First-principles data

Calculations on UPtPb (space group P-62m, No. 189) with DFT-r2SCAN yield a volume of 23.7 Å³/atom.